Simulation summary

We ran r²SCAN+rVV10 on the reaction SiMe3(NMe2) → SiMe3* + NMe2* (opening one of the surface's Si-O bonds; SiMe3(NMe2) = (dimethylamino)trimethylsilane) on amorphous SiO<sub>2</sub> with 4.1 × 10¹⁴ F atoms/cm² (1.45 nm² supercell) (remark: this method missed its lab check on barriers; an unconfirmed saddle; one patch of a glass that a learned potential made; the slab has a lower form) and found that its barrier height measured from the adsorbed state is 1.01 eV and its energy of the transition state with respect to the separated reactants is 0.35 eV.
When the reaction GaMe3 → C3H8Ga* + H* (by C-H scission; GaMe3 = trimethylgallium) on bare Mo(110) (1.12 nm² cell) is calculated with RPBE//r²SCAN+rVV10 (remark: r2SCAN+rVV10 missed its lab check on barriers; a lower, reacted state exists), the barrier height measured from the adsorbed state is 0.53 eV.
We ran r²SCAN+rVV10 on the reaction OH* + EtSH → SEt* + H2O (surface group's replacement) on hydroxylated wurtzite ZnO(0001) with 5.6×10¹⁴ cm⁻² bridging OH groups (1.08 nm² surface cell) (remark: not checked against measurements; a higher saddle may lie on the way; the polar slab has an unscreened field; the product isn't quite the equation's; the saddle covers only a later part of the step) and found that its activation barrier relative to the start of the reaction pathway is 0.10 eV, its E<sub>TS</sub> − E(separated reactants) is -1.76 eV, its reverse reaction barrier relative to the adsorbed product state is 0.01 eV and its energetic span of the reaction path, desorption included (largest rise from any state to a later one) is 1.17 eV.
When the reaction In (second layer) + Ge (top layer) → In (top layer) + Ge (second layer) (direct exchange between the top two layers; the two bonded atoms swap places directly, with no adatom or vacancy to help) on clean germanium-terminated silicon (001) surface, 2×1 (2.36 nm² surface cell) is calculated with HSE06-D3(BJ)//r²SCAN+rVV10 (remark: not checked against measurements), the energy barrier is 0.81 eV.
When the etch step *AuCl2 + *Cl → AuCl3(g) (the Au is an adatom, and takes Cl from the terrace) on (111) surface of gold carrying 0.9 Cl per nm² on the terrace (1.16 nm² surface cell) is calculated with RPBE//r²SCAN+rVV10 (remark: not checked against measurements; no saddle was found), the reaction barrier is 1.81 eV.
When the reaction Si-OH + H2O → Si-OH + H2O of one molecule with one Si-OH bond in OH-containing amorphous SiO<sub>2</sub> (OH/Si molar ratio 1/6, cell composition Si<sub>36</sub>O<sub>75</sub>H<sub>6</sub>) (at a 1.6 Å scissile bond chosen as representative, where the attacked silicon has 4 O ligands and the leaving oxygen binds 1 H and 1 Si at 126° to the bond) is calculated with PBE0-D3(BJ) on r²SCAN+rVV10 geometries (remark: barely checked against measurements; the glass is a bond-switching model; other bonds change too; probably about 0.2 eV too low, to judge by coupled cluster on molecules; includes the molecule's move from another atom, where it may react more easily), the barrier to reaction from the molecule's energetically most favourable state beside the bond is 0.84 eV.
When the reaction SiHCl3 → SiHCl2* + Cl* (opening one of the surface's Si-Ge bonds) on Si0.5Ge0.5(100)-(2×1), with one Cl on each dimer atom (1.22 nm² cell) is calculated with optB88-vdW//r²SCAN+rVV10 (remark: r2SCAN+rVV10 missed its lab check on barriers; a lower path may exist; one random arrangement of the alloy), the barrier height measured from the adsorbed state is 2.53 eV and the energy of the transition state with respect to the separated reactants is 2.15 eV.
We ran RPBE//r²SCAN+rVV10 on the etch step (*O)(*Si)(*SiH)SiF + HF(g) → (*O)(*SiH)SiF2 + *SiH (HF breaking the Si-Si back bond; O inserted in one of its back bonds) on Si(100)-(2×1), with one H on each dimer atom (1.18 nm² cell) (remark: r2SCAN+rVV10 missed its lab check on barriers) and found that its barrier height measured from the adsorbed state is 1.60 eV, its E<sub>TS</sub> − E<sub>separated</sub> reactants is 1.53 eV and its reverse activation barrier, E<sub>a</sub>,rev is 2.54 eV.
We ran r²SCAN+rVV10 on the reaction O-GaEt2* + H2O → O-GaEt(OH)* + C2H6 (co-reactant's ligand exchange; following O-H* + GaEt3 → O-GaEt2* + C2H6; the grafted Ga is bonded to one O and one OH of the surface) on hydroxylated (010) surface of β-Ga<sub>2</sub>O<sub>3</sub> with terminal and bridging OH densities of 5.8 and 5.8 nm⁻², respectively (1.37 nm² surface cell) (remark: this method missed its lab check on barriers; a higher saddle may lie on the way; a lower path may exist; the barrier may be largely the molecule's release from another site) and found that its ΔE‡ (from the adsorbed state) is 1.39 eV, its E<sub>TS</sub> − E(separated reactants) is 0.46 eV and its reverse reaction barrier relative to the adsorbed product state is 1.84 eV.
When the reaction P-O + H2O → P-OH + H-O of one molecule with one P-O bond in borophosphosilicate glass with a 3:2:14 molar ratio of boron to phosphorus to silicon (model composition Si<sub>28</sub>B<sub>6</sub>P<sub>4</sub>O<sub>75</sub>) (single representative site, bond length 1.56 Å, bond angle 147° at the leaving O, nearest neighbors 4 O for the attacked P and 1 P and 1 Si for the leaving O) is calculated with r²SCAN on r²SCAN+rVV10 geometries (remark: barely checked against measurements; the glass is a bond-switching model; other bonds change too; probably about 0.2 eV too low, to judge by coupled cluster on molecules; the highest of 2 saddles; the H passes by way of another atom; includes the molecule's move from another atom, where it may react more easily; a higher saddle may lie on the way), the barrier to reaction from the molecule's energetically most favourable state beside the bond is 1.77 eV.
We ran rev-vdW-DF2//r²SCAN+rVV10 on the etch step (*N)2SiF2 + H2(g) → (*N)SiHF2 + *NH (H2 breaking the Si-N back bond; once the site has reacted with 1 HF; the site also has a dative bond to *NH2) on β-Si3N4(0001) with 6.0 NH2 and 6.0 NH per nm² (1.50 nm² cell) (remark: r2SCAN+rVV10 missed its lab check on barriers) and found that its barrier height measured from the adsorbed state is 1.70 eV and its E<sub>TS</sub> − E<sub>separated</sub> reactants is 1.61 eV.
We ran optB88-vdW//r²SCAN+rVV10 on the reaction AcOH → OAc* + H* (by O-H scission, with the H going to the surface's N; AcOH = acetic acid) on clean (100)-oriented TiN surface (1.16 nm² supercell) (remark: r2SCAN+rVV10 missed its lab check on barriers; its electronic state is in doubt; the saddle may be that of another motion) and found that its barrier height measured from the adsorbed state is 0.04 eV, its energy of the transition state with respect to the separated reactants is -1.08 eV and its greatest barrier out of a local minimum on the reaction path is 0.51 eV.
When the reaction Cl* + H* → HCl(g) (recombinative desorption) at neighbouring atoms of two dimers in one row (Si-Cl and Si-H) on otherwise H-covered Si(001)-2×1, with one P atom just under the site (2.36 nm² cell) is calculated with r²SCAN+rVV10 (remark: this method missed its lab check on barriers), the energy barrier is 2.04 eV, the reverse reaction barrier relative to the adsorbed product state is 0.03 eV and the energetic span of the reaction path, desorption included (largest rise from any state to a later one) is 2.18 eV.
When the etch step HBr(g) → Br (on 1 Ti) + H (on 1 O) (HBr splitting its H-Br bond, starting over Ti and O) on fluorinated anatase TiO2(001), with 4.7 terminal F per nm² (1.28 nm² surface cell) is calculated with HSE06-D3(BJ)//r²SCAN+rVV10 (remark: not checked against measurements; a higher saddle may lie on the way; the saddle covers only a later part of the step), the barrier height measured from the adsorbed state is 0.38 eV, the E<sub>TS</sub> − E<sub>separated</sub> reactants is 0.01 eV and the E<sub>a</sub>,overall (largest rise from any state to a later one) is 0.38 eV.
When the reaction HfCl4 → HfCl3* + Cl* (dissociative adsorption) on unpassivated monoclinic HfO<sub>2</sub>(-111) surface (1.31 nm² surface cell) is calculated with r²SCAN+rVV10 (remark: this method missed its lab check on barriers; a lower path may exist), the ΔE‡ (from the adsorbed state) is 0.81 eV, the E<sub>TS</sub> − E(separated reactants) is -2.67 eV and the barrier for the reverse reaction is 0.45 eV.
We ran r²SCAN+rVV10 on the reaction AcOH → C2H3O2* + H* (by C-H scission; AcOH = acetic acid) on clean (0001) facet of Ru (1.01 nm² supercell) (remark: this method missed its lab check on barriers) and found that its barrier height measured from the adsorbed state is 0.37 eV and its energy of the transition state with respect to the separated reactants is -0.73 eV.